Compound  Method  min. d(Sr-C) (central atom–ligand) [Å]  Longest Sr-C bond length, centre to ligand [Å]  Partial charge on the central Sr from IAO population analysis [e]  Bader charge of the central Sr atom [e]  Distance between the two central atoms [Å]
gaseous [SrMe2]2  PBE0-D3(BJ)  2.564  2.817  1.75  1.55  3.174